Simulation summary

r2SCAN run on Ba6InSn2 [No. 71] finished: spontaneous magnetization = 0.063 T, spin polarization at the Fermi level = -11 %
r2SCAN run on Sr2Rh4SbAs3 [No. 115] finished: spontaneous magnetization = 0.041 T, spin polarization at the Fermi level = 14 %
r2SCAN run on Na4SbO5 [No. 79] finished: spontaneous magnetization = 0.091 T
r²SCAN+rVV10 run on Rb5Cr2S6 [No. 15] finished: spontaneous magnetization = 0.14 T
r2SCAN run on EuZnOSe [No. 186] finished: spontaneous magnetization = 1.01 T, spin polarization at the Fermi level = 88 %
r²SCAN+U run on Cr6O11 [No. 2] finished: spontaneous magnetization = 1.00 T, spin polarization at the Fermi level = 100 %
r2SCAN run on MoFe2Ni9 [No. 123] finished: spontaneous magnetization = 0.96 T, spin polarization at the Fermi level = -15 %
r²SCAN+U run on Cd2Mn(PO4)2 [No. 2] finished: spontaneous magnetization = 0.35 T
r2SCAN run on GdZrAu2Ga2 [P-6m2] finished: spontaneous magnetization = 0.76 T, spin polarization at the Fermi level = 45 %
r²SCAN+U run on AgCuMnCl6 [No. 15] finished: spontaneous magnetization = 0.29 T, spin polarization at the Fermi level = 100 %
r²SCAN+U+rVV10 run on KSrCoCl5 [No. 15] finished: spontaneous magnetization = 0.14 T
r2SCAN run on Ti10AuSn6 [No. 162] finished: spontaneous magnetization = 0.19 T, spin polarization at the Fermi level = -9 %
r2SCAN run on NaEu3Ti4O12 [No. 6] finished: spontaneous magnetization = 1.01 T, spin polarization at the Fermi level = 99 %
r²SCAN+rVV10 run on MnVS4 [C2/m] finished: spontaneous magnetization = 0.44 T, spin polarization at the Fermi level = 90 %
r²SCAN+rVV10 run on TlNpBr4 [C2/c] finished: spontaneous magnetization = 0.22 T
r2SCAN run on SrCa3Au [No. 8] finished: spontaneous magnetization = 0.012 T, spin polarization at the Fermi level = 9 %